| formula | case | functional | remark | polar displacement in the film's middle as a share of the bulk's (along the bulk's direction) [%] | polar displacement of the cations relative to the anions in the film's middle (in-plane magnitude) [Å] | polar displacement of the cations relative to the anions in the film's middle (toward the positive face) [Å] |
|---|---|---|---|---|---|---|
| Pca2_1 ZrO₂ (011) slab in vacuum (8 cation layers) | c-axis polarization, per 38 Å² cell: 2 extra OH⁻ on the positive side, 2 extra H⁺ on the negative side | r²SCAN+rVV10 | not checked against measurements | 190 | 0.377 | 0.398 |
| a free-standing (011) film of 8 cation layers cut from polar orthorhombic (Pca21) Hf0.5Zr0.5O2 | polar axis c, Hf and Zr in alternate planes, 1×2 cell, with 1 × (OH⁻ added on the positive face and H⁺ added on the negative face) per 75 Å² cell | r²SCAN+rVV10 | not checked against measurements | 71 | 0.157 | 0.137 |
| Pca2_1 HfO₂ (011) slab in vacuum (6 cation layers) | bulk polarization along c, pristine surfaces | r²SCAN+rVV10 | not checked against measurements; it may have no barrier to the lower form; only metastable | 59 | 0.194 | 0.057 |